When an As-on-Se substitution (AsSe) (site 1 of 4) in In₃Se₂S [P3m1] (on 1 of 12 sublattice sites) is calculated with rVV10 (remark: doubtful), the net spin moment of the cell is 0.333 μB and the largest spin moment on one atom is 0.055 μB.

We ran r2SCAN on a neutral K-site vacancy (VK) (6-fold site) in K₄MnBr₆ (potassium manganese bromide) [R-3c] (calculated in a cell of 44 atoms) and found that its net spin moment of the cell is 19 μB and its largest spin moment on one atom is 4.558 μB.

We ran PBEsol on a neutral N vacancy in CrN2 [P63/mmc] (54-atom cell) (remark: doubtful: the moment doesn't fit the electron count, so bands are partly filled on this k-mesh) and found that its net spin moment of the cell is 0.778 μB and its largest spin moment on one atom is 0.111 μB.

When Ir substituting for Be in zinc-blende BeSe [F-43m] (1 in 27) is calculated with r2SCAN, the net spin moment of the cell is 3 μB and the largest spin moment on one atom is 1.489 μB.

When a neutral In-site vacancy (VIn) (site 2 of 3) in In₃AlN₄ (indium aluminum nitride) [Pmn2₁] (calculated in a cell of 32 atoms) is calculated with r2SCAN, the net spin moment of the cell is 3 μB.

We ran PBEsol on a neutral Ti vacancy in CaMg2Ti2O7 [Imm2] (24-atom cell) and found that its net spin moment of the cell is 4 μB and its largest spin moment on one atom is 0.874 μB.

When a neutral Ag-site vacancy (VAg) in AgCuO₂ (silver copper oxide) [P6₃/mmc] (calculated in a cell of 32 atoms) is calculated with HISS, the net spin moment of the cell is 15 μB and the largest spin moment on one atom is 1.108 μB.

We ran SOGGA on a W-on-Hf substitution (WHf) in tetragonal HfO₂ (6.25% W doping) and found that its net spin moment of the cell is 1.997 μB and its largest spin moment on one atom is 1.517 μB.

When N substituting for O in Cs4RhO4 [I4/m] (1 in 16) is calculated with r2SCAN (remark: not the ground state), the net spin moment of the cell is 9 μB and the largest spin moment on one atom is 1.477 μB.

We ran PBEsol on a Se-on-N substitution (SeN) in Ti₃InN (titanium indium nitride) [R-3m] (on 1 of 7 sublattice sites) (remark: doubtful: the moment doesn't fit the electron count, so bands are partly filled on this k-mesh) and found that its net spin moment of the cell is 0.634 μB and its largest spin moment on one atom is 0.029 μB.

When a Cl-on-O substitution (ClO) (3-fold site) in CsOsNO₃ [Pnma] (on 1 of 12 sublattice sites) is calculated with GAM, the net spin moment of the cell is 1 μB and the largest spin moment on one atom is 0.505 μB.

We ran r²SCAN+rVV10 on a neutral S-site vacancy (VS) (site 1 of 7) in Hf₃ZrS₇Se [Pm] (calculated in a cell of 24 atoms) (remark: doubtful: the moment doesn't fit the electron count, so bands are partly filled on this k-mesh) and found that its net spin moment of the cell is 1.616 μB and its largest spin moment on one atom is 0.171 μB.

We ran PBEsol on a P-on-Se substitution (PSe) in wurtzite MgSe [P6₃mc] (on 1 of 24 sublattice sites) and found that its net spin moment of the cell is 1 μB and its largest spin moment on one atom is 0.399 μB.

When a neutral H-site vacancy (VH) in gamma-H₄NI (calculated in a cell of 48 atoms) is calculated with r²SCAN+D3(BJ), the net spin moment of the cell is 1 μB and the largest spin moment on one atom is 0.376 μB.

When a Zn-on-Ge substitution (ZnGe) in GeSe₂ [I-42d] (on 1 of 10 sublattice sites) is calculated with r2SCAN, the net spin moment of the cell is 1.926 μB and the largest spin moment on one atom is 0.196 μB.

When a S-on-Cl substitution (SCl) (12-fold site) in Ba₂SrCl₆ (barium strontium chloride) [P-62m] (8.33% S doping) is calculated with SCAN, the net spin moment of the cell is 1 μB and the largest spin moment on one atom is 0.507 μB.

We ran PBEsol on a neutral Mo vacancy in MoCuAl2 [P4/mmm] (32-atom cell) (remark: doubtful) and found that its net spin moment of the cell is 1.898 μB.

When C substituting for O (site 2 of 4) in CaAl2O4 [P21/m] (1 in 32) is calculated with r2SCAN, the net spin moment of the cell is 2 μB and the largest spin moment on one atom is 1.033 μB.

When a neutral N interstitial in Ga2Al3N5 [R3m] (40-atom cell) is calculated with r²SCAN+D3(BJ)-ATM, the net spin moment of the cell is 1 μB and the largest spin moment on one atom is 0.416 μB.

When an Y-on-Zr substitution (YZr) (site 1 of 2) in HfZr₃O₈ (hafnium zirconium oxide) [C222] (on 1 of 12 sublattice sites) is calculated with r²SCAN+D3(BJ)-ATM, the net spin moment of the cell is 1 μB and the largest spin moment on one atom is 0.102 μB.

We ran r2SCAN on a Re-on-Zr substitution (ReZr) in BaZrO₃ (barium zirconium oxide) [I4/mcm] (on 1 of 6 sublattice sites) and found that its net spin moment of the cell is 3 μB and its largest spin moment on one atom is 1.651 μB.

When a Sn-on-Bi substitution (SnBi) in MnBiNbO₅ (manganese bismuth niobium oxide) [P1] (on 1 of 4 sublattice sites) is calculated with r2SCAN, the net spin moment of the cell is 1 μB and the largest spin moment on one atom is 4.285 μB.

We ran r2SCAN on a neutral Se-site vacancy (VSe) (site 1 of 2) in a sheet of HBiSe₂O₆ (calculated in a cell of 30 atoms) and found that its net spin moment of the cell is 2 μB and its largest spin moment on one atom is 0.655 μB.

We ran PBEsol on an As-on-Ti substitution (AsTi) in tetragonal SrTiO₃ [I4/mcm] (on 1 of 8 sublattice sites) (remark: doubtful) and found that its net spin moment of the cell is 0.259 μB and its largest spin moment on one atom is 0.047 μB.